crystal & symmetry & functional & E_f [eV/atom] \\
\hline
NbMo & R3̄m, No. 166 & GGA-PBEsol & 0.3 \\